Formula & Space group & Case & Method & Result \\
\hline
pyrite-type PtP2 & - & (100)-oriented surface, terminated by P over Pt & r2SCAN & outer atoms move out from slab middle (P) -0.07 Å \\
tetragonal intermetallic VAuAl & P4/nmm, no. 129 & (101)-oriented surface, terminated by Au over V & r2SCAN & outer atoms move out from slab middle (Au) -0.16 Å \\
Ba4B2ON4 & Cmce & (100) surface, ending in Ba over BN2 & r2SCAN & outer atoms move out from slab middle (Ba) -0.12 Å \\
1T-TaSe2 & - & (0001)-oriented surface, terminated by Se over Ta & r2SCAN+rVV10 & outer atoms move out from slab middle (Se) 0.01 Å \\
rhombohedral Hg5Te4S & R3m, no. 160 & (11-20)-oriented surface, terminated by Hg5Te4S over Hg5Te4S & r2SCAN+rVV10 & outer atoms move out from slab middle (Te) 0.33 Å; outer atoms move out from slab middle (S) -0.34 Å \\
orthorhombic scandium titanium nitride ScTi2N & Cmmm, no. 65 & (110)-oriented surface, terminated by half a layer of Sc over Ti & r2SCAN & outer atoms move out from slab middle (Sc) -0.19 Å \\
tetragonal praseodymium rhodium germanide PrRh2Ge2 & I4/mmm, no. 139 & (001)-oriented surface, terminated by half a layer of Pr over Ge & r2SCAN & outer atoms move out from slab middle (Pr) -0.46 Å \\
Ba2La2Se5 & Cmce & (001) surface, ending in half a plane of Ba2Se over LaSe2 & r2SCAN+rVV10 & outer atoms move out from slab middle (Ba) -0.16 Å; outer atoms move out from slab middle (Se) 0.55 Å \\
orthorhombic MgTe2O5 & Pbcn, no. 60 & (110)-oriented surface, terminated by O over Mg & r2SCAN & outer atoms move out from slab middle (O) 0.12 Å \\
orthorhombic tantalum rhodium germanide TaRhGe & Pnma, no. 62 & (210)-oriented surface, terminated by Ge over Ta & r2SCAN & outer atoms move out from slab middle (Ge) 0.11 Å \\
cubic Hf3ZrBN3 & Pm-3m, no. 221 & (110)-oriented surface, terminated by half a layer of Hf2N2 over HfZrBN & r2SCAN & outer atoms move out from slab middle (Hf) -0.20 Å; outer atoms move out from slab middle (N) -0.17 Å \\
tetragonal LaZnPO & P4/nmm, no. 129 & (101)-oriented surface, terminated by La over ZnO & r2SCAN & outer atoms move out from slab middle (La) -0.12 Å \\
α-PdBi2 & - & (010)-oriented surface, terminated by half a layer of PdBi2 over PdBi2 & r2SCAN & outer atoms move out from slab middle (Pd) -0.24 Å \\
alpha-Mg2GeO4 & - & (010)-oriented surface, terminated by half a layer of Mg over O & r2SCAN & outer atoms move out from slab middle (Mg) -0.22 Å \\
cubic BaGe2S5 & Fd-3m, no. 227 & (100)-oriented surface, terminated by S over 2 S (out of Ge2S2), half a layer of Ba, 2 Ge (out of Ge2S2) and 4 S & r2SCAN+rVV10 & outer atoms move out from slab middle (S) 0.04 Å \\
rhombohedral barium nickel fluoride BaNiF6 & R-3m, no. 166 & (10-10)-oriented surface, terminated by F (out of 3 F) over 2 F (out of 3 F) and BaNi & r2SCAN+U & outer atoms move out from slab middle (F) -0.04 Å \\
Ca2As & I4/mmm & (001) surface, ending in Ca over As & r2SCAN+rVV10 & outer atoms move out from slab middle (Ca) -0.08 Å \\
CsTbP4O12 & P21 & (100) surface, ending in O over O and P & r2SCAN & outer atoms move out from slab middle (O) 0.17 Å \\
Hf4CoP & P4/mcc & (001) surface, ending in half a plane of CoP over 4 Hf & r2SCAN & outer atoms move out from slab middle (Co) -0.21 Å; outer atoms move out from slab middle (P) -0.30 Å \\
SmMgPd & P-62m & (10-10) surface, ending in Sm over Pd & r2SCAN & outer atoms move out from slab middle (Sm) -0.20 Å \\
orthorhombic TlBF4 & Pnma, no. 62 & (101)-oriented surface, terminated by Tl over 2 F & r2SCAN & outer atoms move out from slab middle (Tl) -0.36 Å \\
hexagonal intermetallic YPtIn & P-62m, no. 189 & (10-10)-oriented surface, terminated by Y over Pt & r2SCAN & outer atoms move out from slab middle (Y) -0.25 Å \\
ErOs2 & P63/mmc & (0001) surface, ending in half a plane of Os over Er & r2SCAN & outer atoms move out from slab middle (Os) -0.38 Å \\
pyrochlore La2Hf2O7 & - & (110)-oriented surface, terminated by half a layer of LaHf over 2 O & r2SCAN & outer atoms move out from slab middle (La) -0.06 Å; outer atoms move out from slab middle (Hf) -0.19 Å \\